First-principles data

monoclinic Na<sub>2</sub>Zr<sub>9</sub>C<sub>6</sub>O<sub>6</sub> [No. 12] by DFT-r2SCAN -> formation energy -1.99 eV per atom
orthorhombic NiRhTaTe<sub>2</sub> [No. 62] by DFT-r2SCAN -> density 9.30 g/cm³, energy above competing phases 55 meV/atom, cohesive energy 4.94 eV/atom, states at Fermi level 0.65 per eV per atom
monoclinic K<sub>2</sub>Gd<sub>4</sub>MgHf<sub>2</sub>O<sub>12</sub> [No. 15] by DFT-r2SCAN -> bulk modulus 105 GPa
triclinic Mn<sub>12</sub>P<sub>23</sub>N [No. 1] by DFT-r2SCAN -> volume 13.5 Å³ per atom
Cd2TeS [R3m] by r2SCAN+rVV10 -> calculated least direct gap 0.42 eV
trigonal MgZrCl<sub>6</sub> [No. 163] by DFT-HSE06 -> calculated least direct gap 4.88 eV
trigonal Sr<sub>3</sub>Bi<sub>8</sub>CdO<sub>24</sub> [No. 162] by r2SCAN+rVV10 -> net magnetic moment 0.00 μB per atom
orthorhombic Al<sub>3</sub>BC [No. 62] by G0W0 from r2SCAN -> calculated least direct gap by G0W0 with spin-orbit coupling 1.41 eV, calculated excess of the least direct gap over the band gap by G0W0 with spin-orbit coupling 0.30 eV